Crystal  Space group  System  Functional  Remark  Result
orthorhombic V3RuRh4  Amm2  -  DFT-HSE06  doubtful: a missing or small moment may come from starting with too little spin, or none  electronic DOS in a window of about ±0.4 eV centered on the Fermi energy 0.674 states/eV per atom
LiPoO2Br  P21/m  (010) surface, 8.2 Å film  HSEsol  -  calculated lowest direct band-gap energy E_dir 3.822 eV
orthorhombic ScRh6Ga5  Cmmm  -  r²SCAN+SOC  -  V/N 13.9 Å³/atom
rhombohedral TiTaNb2C3(11-20) slab  R3m  film thickness 4.7 Å  r²SCAN+SOC  -  electronic DOS in a window of about ±0.2 eV centered on the Fermi energy 0.597 states/eV per atom